Simulation summary

rhombohedral SnIn2ZnO6 (space group R3), neutral Vac_{O}, O-rich limit
functional: DFT (r2SCAN)
energy of formation: 3.99 eV

cubic InNb3 (space group Pm-3n), (3 1 0) slab
functional: DFT (r2SCAN)
γ_surf: 2.03 J m⁻²

monoclinic Zn2Li3SbO6 (space group C2/m)
functional: hybrid DFT (HSE06)
calculated lowest direct bandgap: 4.71 eV

Hf2AuAl3 (space group R-3m), (11-20) surface
functional: DFT (r2SCAN)
work function φ: 4.38 eV

monoclinic LiV3O8 (lithium trivanadate) (space group P2_1/m)
functional: hybrid DFT (HSE06)
net magnetization: 0.00 μB per atom

tetragonal InNaGeSe4 (space group I-4)
functional: r2SCAN+rVV10
net magnetization: 0.00 μB per atom

C49-titanium disilicide, (0 1 0) slab
functional: DFT (r2SCAN)
work function φ: 4.18 eV
measured: TiSi2 (Fddd): work function = 3.95 eV

tetragonal Al2AgLiSe4 (space group I-4)
functional: DFT (r2SCAN)
ρ: 4.21 g/cm^3
decomposition energy (negative if stable): -2 meV per atom
atomization energy per atom: 3.73 eV/atom

tetragonal Ho5SiS4 (space group I4/m)
functional: DFT (r2SCAN)
bulk modulus: 96 GPa

cubic ZnRh2O4 (zinc rhodium oxide) (space group Fd-3m), (2 1 1) slab
functional: DFT (r2SCAN)
remark: may be polar
γ_surf: 1.90 J m⁻²

antiperovskite SnBa3O
functional: r2SCAN+rVV10
formation energy: -1.67 eV/atom

orthorhombic Ge2ON2 (space group Cmc2_1)
functional: DFT (r2SCAN)
ρ: 4.53 g/cm^3
decomposition energy (negative if stable): 9 meV per atom
atomization energy per atom: 4.65 eV/atom

hexagonal Ag5Sr (space group P6/mmm), (0001) slab
functional: DFT (r2SCAN)
ΔE_OOH* (r2SCAN): 2.58 eV

LuAsTe (space group Pnma)
functional: DFT (r2SCAN)
net magnetization: 0.00 μB per atom

orthorhombic IrBa2O3 (space group Immm)
functional: DFT (r2SCAN)
mean atomic volume: 17.4 A^3/atom

cubic Tl2GeF6 (thallium hexafluorogermanate) (space group Fm-3m)
functional: hybrid DFT (HSE06)
calculated electronic band gap: 6.03 eV